Task: estimate the optB88-vdW on rev-vdW-DF2 geometries result for an ordered monolayer of the alcohol C12H26O (R-OH → RO* + H*, R = dodecyl, H* on a surface anion) on bare monoclinic ZrO2(-111) (remark: not checked against measurements; a small difference, which magnifies errors; at one density or more, protons moved, so the layer isn't quite the equation's product).
Answer: ΔE_rxn per additional molecule for a coverage change from 2.25 to 4.51 nm⁻² (exothermic if negative) -2.6 eV

Task: estimate the optB88-vdW//r2SCAN+rVV10 result for an inhibitor layer of p-toluidine (bound by toluidine + OH* → C7H8N* + H2O) on non-crystalline SiO2 with 4.1 surface OH groups per square nanometer (1.45 nm² supercell) (remark: r2SCAN+rVV10 missed its lab check on layers' densities and losses; one patch of a glass that a learned potential made; the full layer is unfavourable at 200 °C and 100 Pa; the slab has a lower form; this layer may not form).
Answer: incremental reaction energy per molecule from 2.8 to 3.4 molecules per nm² -0.07 eV and incremental reaction energy per molecule from 3.4 to 4.1 molecules per nm² 0.81 eV

Task: estimate the rev-vdW-DF2 result for an ordered monolayer of the amine C10H6F17N (R-NH2 → RNH2*, R = 1H,1H,2H,2H-perfluorodecyl) on clean Cu2O(111) (remark: not checked against measurements; a non-stoichiometric surface may be more stable; a small difference, which magnifies errors; at one density or more, includes a rearrangement of the surface; at one density or more, the reference surface relaxed to a lower form).
Answer: ΔE_rxn per additional molecule for a coverage change from 1.61 to 2.15 nm⁻² (exothermic if negative) -1.8 eV

Q: What does rev-vdW-DF2//r2SCAN+rVV10 give for an inhibitor layer of diethyl disulfide (bound by Et2S2 → Et2S2*) on non-crystalline HfO2 with 6.7 surface OH groups per square nanometer (1.19 nm² supercell) (remark: r2SCAN+rVV10 missed its lab check on layers' densities and losses; one more molecule would fit; one patch of a glass that a learned potential made; this layer may not form)?
A: The incremental reaction energy per molecule from 0 to 0.8 molecules per nm² is -1.08 eV and the incremental reaction energy per molecule from 0.8 to 1.7 molecules per nm² is -0.52 eV.

Task: estimate the optB88-vdW//r2SCAN+rVV10 result for an inhibitor layer of benzotriazole (bound by benzotriazole + NH2* → C6H4N3* + NH3) on amorphous Si3N4 with 4.3 NH2 and 4.3 NH per nm² (1.16 nm² cell) (remark: r2SCAN+rVV10 missed its lab check on layers' densities and losses; one patch of a glass that a learned potential made; the slab has a lower form).
Answer: incremental reaction energy per molecule from 0 to 0.9 molecules per nm² -0.61 eV, incremental reaction energy per molecule from 0.9 to 1.7 molecules per nm² -0.55 eV, incremental reaction energy per molecule from 1.7 to 2.6 molecules per nm² -0.35 eV, incremental reaction energy per molecule from 2.6 to 3.4 molecules per nm² -0.22 eV and incremental reaction energy per molecule from 3.4 to 4.3 molecules per nm² 0.25 eV

Task: estimate the r2SCAN+rVV10 result for an inhibitor layer of bis(dimethylamino)dimethylsilane (bound by SiMe2(NMe2)2 + H* → SiC4H12N* + C2H7N) on non-crystalline Al2O3 with 7.2 surface OH groups per square nanometer (1.11 nm² supercell) (remark: this method missed its lab check on layers' densities and losses; one patch of a glass that a learned potential made; the full layer is bonded otherwise than a lone molecule; the slab has a lower form).
Answer: incremental reaction energy per molecule from 0.9 to 1.8 molecules per nm² -1.26 eV and incremental reaction energy per molecule from 1.8 to 2.7 molecules per nm² -0.48 eV

Task: estimate the optB88-vdW on rev-vdW-DF2 geometries result for an ordered monolayer of the phosphonic acid C12H27O3P (R-PO(OH)2 → RPO3H* + ½ H2, R = dodecyl) on pristine (100) facet of Cu (remark: not checked against measurements; a small difference, which magnifies errors).
Answer: ΔE_rxn per additional molecule for a coverage change from 3.94 to 4.51 nm⁻² (exothermic if negative) -4.3 eV

Q: What does optB88-vdW on rev-vdW-DF2 geometries give for an ordered monolayer of the carboxylic acid C19H38O2 (R-COOH → RCOO* + ½ H2, R = octadecyl) on pristine (111) facet of Ag (remark: not checked against measurements; a small difference, which magnifies errors)?
A: The ΔE_rxn per additional molecule for a coverage change from 3.97 to 4.63 nm⁻² (exothermic if negative) is -2.3 eV and the ΔE_rxn per additional molecule for a coverage change from 4.63 to 5.56 nm⁻² (exothermic if negative) is -2.9 eV.

Q: What does r2SCAN+rVV10 on rev-vdW-DF2 geometries give for an ordered monolayer of the phosphonic acid C12H27O3P (R-PO(OH)2 → RPO3* + H2, R = dodecyl) on pristine (0001) facet of Co (remark: not checked against measurements; a small difference, which magnifies errors)?
A: The ΔE_rxn per additional molecule for a coverage change from 3.17 to 3.81 nm⁻² (exothermic if negative) is -0.2 eV and the ΔE_rxn per additional molecule for a coverage change from 3.81 to 4.76 nm⁻² (exothermic if negative) is -6.9 eV.

Task: estimate the rev-vdW-DF2//r2SCAN+rVV10 result for an inhibitor layer of bis(dimethylamino)dimethylsilane (bound by SiMe2(NMe2)2 → SiC6H17N2* + ½ H2) on bare Mo(110) (1.54 nm² cell) (remark: r2SCAN+rVV10 missed its lab check on layers' densities and losses; the full layer is bonded otherwise than a lone molecule).
Answer: incremental reaction energy per molecule from 1.3 to 2 molecules per nm² -0.59 eV

Q: What does rev-vdW-DF2//r2SCAN+rVV10 give for an inhibitor layer of methoxytrimethylsilane (bound by SiMe3(OMe) → SiC4H11O* + ½ H2) on pristine TiN(100) (1.78 nm² supercell) (remark: r2SCAN+rVV10 missed its lab check on layers' densities and losses; its electronic state is in doubt; this layer may not form)?
A: The incremental reaction energy per molecule from 0 to 0.6 molecules per nm² is -0.57 eV, the incremental reaction energy per molecule from 0.6 to 1.1 molecules per nm² is -0.67 eV, the incremental reaction energy per molecule from 1.1 to 1.7 molecules per nm² is -0.73 eV, the incremental reaction energy per molecule from 1.7 to 2.2 molecules per nm² is -0.78 eV and the incremental reaction energy per molecule from 2.2 to 2.8 molecules per nm² is 0.23 eV.

Q: What does BEEF-vdW on rev-vdW-DF2 geometries give for an ordered monolayer of the phosphonic acid C2H7O3P (R-PO(OH)2 → RPO3H* + ½ H2, R = ethyl) on pristine (0001) facet of Ru (remark: not checked against measurements; a small difference, which magnifies errors)?
A: The ΔE_rxn per additional molecule for a coverage change from 3.17 to 3.97 nm⁻² (exothermic if negative) is -1.6 eV and the ΔE_rxn per additional molecule for a coverage change from 3.97 to 4.54 nm⁻² (exothermic if negative) is -1.4 eV.

Task: estimate the BEEF-vdW on rev-vdW-DF2 geometries result for an ordered monolayer of the carboxylic acid C19H38O2 (R-COOH → RCOO* + H*, R = octadecyl, H* on a surface anion) on bare monoclinic WO3(001) (remark: not checked against measurements; a small difference, which magnifies errors; at one density or more, protons moved, so the layer isn't quite the equation's product).
Answer: ΔE_rxn per additional molecule for a coverage change from 1.84 to 3.69 nm⁻² (exothermic if negative) -2.2 eV

Q: What does optB88-vdW on rev-vdW-DF2 geometries give for an ordered monolayer of the thiol C18H38S (R-SH → RS* + H*, R = octadecyl, H* on a surface anion) on bare anatase TiO2(101) (remark: not checked against measurements; a small difference, which magnifies errors; at one density or more, protons moved, so the layer isn't quite the equation's product)?
A: The ΔE_rxn per additional molecule for a coverage change from 2.58 to 3.45 nm⁻² (exothermic if negative) is -2.9 eV.

Task: estimate the rev-vdW-DF2//r2SCAN+rVV10 result for an inhibitor layer of aniline (bound by aniline → C6H6N* + H*, opening a bond of the surface) on Si(100)(2×1) saturated with one NH2/H pair per dimer (all NH2 on one side of the row) (1.18 nm² supercell) (remark: r2SCAN+rVV10 missed its lab check on layers' densities and losses; this layer may not form).
Answer: incremental reaction energy per molecule from 0 to 0.8 molecules per nm² -0.64 eV, incremental reaction energy per molecule from 0.8 to 1.7 molecules per nm² -0.79 eV, incremental reaction energy per molecule from 1.7 to 2.5 molecules per nm² -0.49 eV and incremental reaction energy per molecule from 2.5 to 3.4 molecules per nm² 0.17 eV

Q: What does RPBE//r2SCAN+rVV10 give for an inhibitor layer of acetylacetone (enol) (bound by Hacac → C5H7O2* + H*) on bare C54-phase TiSi2(001) (1.57 nm² supercell) (remark: r2SCAN+rVV10 missed its lab check on layers' densities and losses; the slab has a lower form)?
A: The incremental reaction energy per molecule from 0 to 0.6 molecules per nm² is -1.71 eV, the incremental reaction energy per molecule from 0.6 to 1.3 molecules per nm² is -1.16 eV, the incremental reaction energy per molecule from 1.3 to 1.9 molecules per nm² is -1.38 eV, the incremental reaction energy per molecule from 1.9 to 2.6 molecules per nm² is -0.69 eV and the incremental reaction energy per molecule from 2.6 to 3.2 molecules per nm² is 3.04 eV.

Task: estimate the RPBE//r2SCAN+rVV10 result for an inhibitor layer of phenylphosphonic acid (bound by PhPO3H2 → PC6H6O3* + ½ H2) on clean (110) surface of tungsten (1.48 nm² supercell) (remark: r2SCAN+rVV10 missed its lab check on layers' densities and losses).
Answer: incremental reaction energy per molecule from 0 to 0.7 molecules per nm² -2.50 eV, incremental reaction energy per molecule from 0.7 to 1.3 molecules per nm² -2.40 eV, incremental reaction energy per molecule from 1.3 to 2 molecules per nm² -1.48 eV and incremental reaction energy per molecule from 2 to 2.7 molecules per nm² 0.65 eV

Q: What does optB88-vdW//r2SCAN+rVV10 give for an inhibitor layer of aniline (bound by aniline → C6H6N* + H*) on clean NiSi(010) (Pnma setting, b the shortest axis) (1.13 nm² supercell) (remark: r2SCAN+rVV10 missed its lab check on layers' densities and losses; the slab has a lower form)?
A: The incremental reaction energy per molecule from 0 to 0.9 molecules per nm² is -1.83 eV, the incremental reaction energy per molecule from 0.9 to 1.8 molecules per nm² is -1.64 eV, the incremental reaction energy per molecule from 1.8 to 2.7 molecules per nm² is -1.18 eV and the incremental reaction energy per molecule from 2.7 to 3.5 molecules per nm² is -0.88 eV.